Computed values

Experiment gives AgInS2 (chalcopyrite, I-42d) a Debye temperature of 201 K. At the r2SCAN meta-GGA level, rhombohedral silver indium sulfide (R-3m) shows an elastic constant C44 of 9.14 GPa, a Poisson's ratio (Hill average) of 0.378, a longitudinal speed of sound in a polycrystal of 4.161 km/s, a transverse speed of sound in a polycrystal of 1.840 km/s and an elastic Debye temperature of 228.0 K.
According to MACE-MPA-0 (machine-learned potential), CaYSe2 (P4/mmm) has an elastic constant C44 of 28.54 GPa, a Poisson's ratio (Hill average) of 0.240, a longitudinal speed of sound in a polycrystal of 4.877 km/s, a transverse speed of sound in a polycrystal of 2.851 km/s and an elastic Debye temperature of 322.3 K.
According to GFN1-xTB (tight binding), tetragonal In$_{4}$P$_{2}$AsSb (I-4) has an elastic constant C44 of 17.66 GPa, a Poisson's ratio (Hill average) of 0.384, a Vickers hardness (empirical estimate) of 2.246 GPa, a longitudinal speed of sound in a polycrystal of 3.892 km/s, a transverse speed of sound in a polycrystal of 1.688 km/s and an elastic Debye temperature of 185.8 K.
According to PET-MAD-S 1.6 (machine-learned potential), hexagonal Hf$_{6}$GeBi$_{2}$ (P-6) has an elastic constant C44 of 66.40 GPa, a highest zone-centre vibration of the computed cell of 219.6 cm⁻¹, a Poisson's ratio (Hill average) of 0.328, a longitudinal speed of sound in a polycrystal of 3.558 km/s, a transverse speed of sound in a polycrystal of 1.801 km/s and an elastic Debye temperature of 214.3 K.